Computed values

Task: estimate the GGA-PBEsol result for the band of the O-H stretch of hydrogen-bonded OH bonded to Si (the 2nd highest in wavenumber of 3 such; one mode per cell) at the reacting site before the step O-H* + O-SiMe2(NMe2)* → (O)2SiMe2* + HNMe2 (earlier: SiMe2(NMe2)2 binds at O-H and loses NMe2 as HNMe2) on amorphous SiO2 with 4.1 OH per nm² (1.5 nm² cell) (remark: such values missed their lab check in r2SCAN+rVV10; one small patch, and a learned potential made the glass).
Answer: harmonic wavenumber 3180 cm-1

Task: estimate the rev-vdW-DF2 result for the band of the antisymmetric Si-H stretch of SiH2 bonded to two Si (one mode per cell) at the reacting site after the step SiH2(g) → SiH2* (at the two atoms of one dimer (bare Si and bare Si)) on clean Si(001)-(2×1) surface (2.4 nm² supercell) (remark: the product may have lower forms).
Answer: harmonic wavenumber 2152 cm-1